First-principles data

Y4BS3 in Cmmm by GGA-PBEsol => total magnetic moment per atom 0.0 Bohr magnetons per atom
Y3InS6 in Cmc21 by r²SCAN => total magnetic moment per atom 0.0 Bohr magnetons per atom
matlockite-type strontium fluorochloride by r²SCAN => total magnetic moment per atom 0.0 Bohr magnetons per atom
Al5P3Se3 in Cm by HSE => total magnetic moment per atom 0.0 Bohr magnetons per atom
La3GaO6 in Cmc21 by r2SCAN+rVV10 => total magnetic moment per atom 0.0 Bohr magnetons per atom
Zr3NbC4 in Pm-3m by r²SCAN => total magnetic moment per atom 0.0 Bohr magnetons per atom
Sr2IrZnGe6 in P4mm by r²SCAN => total magnetic moment per atom 0.0 Bohr magnetons per atom
CdZnSe2 in Pna21 by r2SCAN+rVV10 => total magnetic moment per atom 0.0 Bohr magnetons per atom
La3Co2TlSn6 in Cmmm by r2SCAN+rVV10 (remark: the magnetic order is undecided) => total magnetic moment per atom 0.1 Bohr magnetons per atom
AlGeSe in R-3m by HSE => total magnetic moment per atom 0.0 Bohr magnetons per atom
V3W5 in P4/mmm by r²SCAN => total magnetic moment per atom 0.0 Bohr magnetons per atom
NaGaTe2 in I-42d by r²SCAN => total magnetic moment per atom 0.0 Bohr magnetons per atom
Sr7Au5 in C2/m by r²SCAN => total magnetic moment per atom 0.0 Bohr magnetons per atom
Be2SeS in P-4m2 by r2SCAN+rVV10 => total magnetic moment per atom 0.0 Bohr magnetons per atom
Zr5Cd3 in P4/mmm by r²SCAN (remark: the magnetic order is undecided) => total magnetic moment per atom 0.1 Bohr magnetons per atom
Hf2Pd in I4/mmm by r2SCAN+rVV10 => total magnetic moment per atom 0.0 Bohr magnetons per atom
NbV2P in P42/n by r²SCAN => total magnetic moment per atom 0.0 Bohr magnetons per atom
Ba2Cu2O3 in C2/m by r2SCANh => total magnetic moment per atom 0.0 Bohr magnetons per atom
Y5Hg4Tl in P4/mmm by r²SCAN => total magnetic moment per atom 0.0 Bohr magnetons per atom
RbIn2As2 in C2/m by r2SCAN+rVV10 => total magnetic moment per atom 0.0 Bohr magnetons per atom
Mg2ZnTe3 in Cc by HSEsol => total magnetic moment per atom 0.0 Bohr magnetons per atom
HoCo2Si2 in I4/mmm by r2SCAN+rVV10 (remark: 4f moments left out) => total magnetic moment per atom 0.0 Bohr magnetons per atom
Hf3C2O in Immm by r²SCAN => total magnetic moment per atom 0.0 Bohr magnetons per atom
MgZn2N2 in Ibca by r²SCAN => total magnetic moment per atom 0.0 Bohr magnetons per atom
Sb4AsTe7 in P-3m1 by rev-vdW-DF2 => total magnetic moment per atom 0.0 Bohr magnetons per atom
Sc2InO in Cmcm by r²SCAN => total magnetic moment per atom 0.0 Bohr magnetons per atom
LiSr2ReN4 in P21/m by r2SCAN+rVV10 => total magnetic moment per atom 0.0 Bohr magnetons per atom
LaMg11Rh in C2/m by r²SCAN => total magnetic moment per atom 0.0 Bohr magnetons per atom
Sc3ZrCu2 in Fd-3m by r2SCAN+rVV10 => total magnetic moment per atom 0.0 Bohr magnetons per atom
Ba2HgS3 in Pnma by r2SCAN+rVV10 => total magnetic moment per atom 0.0 Bohr magnetons per atom
In3CrO6 in R-3 by r2SCAN+U (remark: the magnetic order is undecided) => total magnetic moment per atom 0.0 Bohr magnetons per atom
MgHgTe2 in R3m by r2SCANh => total magnetic moment per atom 0.0 Bohr magnetons per atom